Simulation summary

Within LDA, the (110) cubic HfAuCuZn surface (F-43m, no. 216) (d_slab = 8.9 Å) is found to have a WF of 4.40 eV.
the (001) orthorhombic Ti2Ga surface (Cmcm, no. 63) (d_slab = 9.1 Å) was studied in HSE06, where its WF equals 4.33 eV.
the (001) cubic HfGe surface (Fm-3m, no. 225) (d_slab = 16.1 Å) was studied in WC, where its WF equals 4.42 eV.
the (110) cubic Co2GaAl surface (Fm-3m, no. 225) (d_slab = 4.0 Å) was studied in PBEsol, where its WF equals 4.73 eV.